With DFT-PBEsol, we obtain for HfN4VZr2 [Cm, #8] (-1.5% uniaxial strain along [100]) a volume of 11 A^3/atom.
With PET-OMat-S (machine-learned potential), we obtain for AsCrIr5 [P4/mmm, #123] a bulk modulus K of 238 GPa.
Calculations on Mn2IrCo2PdGa2 [P-4m2] with BEEF-vdW yield a DOS within ~0.2 eV of E_F of 0.322 states/eV per atom, a DOS spin polarization near E_F of 66.42 % and a maximum local spin moment of 3.313 μB.
With DFT-PBEsol, we obtain for Cd2S5SeZn4 [P3m1, #156] an E_form of -0.7 eV/atom.